DFT results

crystal; space group; theory; remark; result; observed
monoclinic Pb3 Se1 Te5 Zn3; #8; DFT-LDA; -; theoretical minimum direct band gap 0.680 eV; -
rhombohedral BaTiO3; -; MS-B86bl; -; theoretical minimum direct band gap 2.894 eV; BaTiO3 (P4mm): smallest direct gap 3.05 eV (298 K, optical absorption)
Pt2Cu4Al9; P-3m1; EAM (force field); doubtful: it relaxed to a cell whose proportions differ from the given one's by over 8%; "C44 18.09 GPa; Voigt-Reuss-Hill Poisson ratio ν_VRH 0.456; polycrystalline P-wave velocity 3.964 km s⁻¹; v_t (polycrystal) 1.124 km s⁻¹; Θ_D (elastic) 151.8 K"; -
tetragonal C1 Ca1 Rh1; #131; DFT (PBEsol); doubtful; "R at 589 nm 63.29 %; RI at 589 nm 1.606; absorption index k at 589 nm 3.272"; -